Simulation summary

triclinic Ga7NP2As4 in P1, triclinic, neutral missing Ga atom (site 5 of 7), 28-atom cell by HSE06 -> calculated maximum gap around the Fermi energy 0.464 eV, calculated HOMO-LUMO energy gap ΔE_HL 0.000 eV
Zn3In2Ge3N8 in Pm, neutral N vacancy (site 6 of 8), 32-atom cell by LDA (remark: doubtful) -> calculated maximum gap around the Fermi energy 0.730 eV
orthorhombic Al2Ca2O5 in Ima2, orthorhombic, Gd substitutional on Ca, 1 in 8 by HSE06 -> calculated maximum gap around the Fermi energy 3.696 eV, calculated HOMO-LUMO energy gap ΔE_HL 1.012 eV, M_tot per cell 6 μ_B, maximum atom-resolved spin moment 6.840 μ_B
monoclinic IrCs2F2Br4 in C2/m, monoclinic by HSE06 (remark: doubtful) -> calculated maximum gap around the Fermi energy 1.699 eV
ordered MoS0.5Se0.5Te, Cl substitutional on Se in a sheet, 1 in 6 by PBEsol -> calculated maximum gap around the Fermi energy 1.115 eV, calculated HOMO-LUMO energy gap ΔE_HL 0.000 eV
Ba2TiO4 in P21/c by DD-RSH-CAM -> calculated maximum gap around the Fermi energy 7.306 eV, calculated HOMO-LUMO energy gap ΔE_HL 7.306 eV
orthorhombic TiBaO3 in C2221, orthorhombic, Na substitutional on Ba (site 2 of 2), 1 in 6 by PBEsol (remark: doubtful: the moment doesn't fit the electron count, so bands are partly filled on this k-mesh) -> calculated maximum gap around the Fermi energy 2.056 eV, calculated HOMO-LUMO energy gap ΔE_HL 0.000 eV [experimental value: undoped TiBaO3 (tetragonal, P4mm): band gap = 3.2 eV (approximate)]
rhombohedral VAg3S3Se in R3m, rhombohedral, neutral Ag self-interstitial, 32-atom cell by DD-RSH-CAM (remark: doubtful) -> calculated maximum gap around the Fermi energy 2.134 eV
triclinic ZrNa2Ge2O7 in P-1, triclinic, S substitutional on O (site 4 of 7), 1 in 14 by HSE06 -> calculated maximum gap around the Fermi energy 4.961 eV, calculated HOMO-LUMO energy gap ΔE_HL 4.961 eV
cubic MgRbBO3 in P213, cubic by LAK -> calculated maximum gap around the Fermi energy 5.048 eV, calculated HOMO-LUMO energy gap ΔE_HL 5.048 eV
monoclinic ordered Mg0.5Cd0.5Se0.75Te0.25 in Cm, monoclinic by GW (G0W0 from PBE) -> calculated maximum gap around the Fermi energy 1.914 eV, calculated HOMO-LUMO energy gap ΔE_HL 1.914 eV
YHBrI in P-6m2, neutral Br vacancy, 32-atom cell by r²SCAN50 (remark: doubtful) -> calculated maximum gap around the Fermi energy 3.219 eV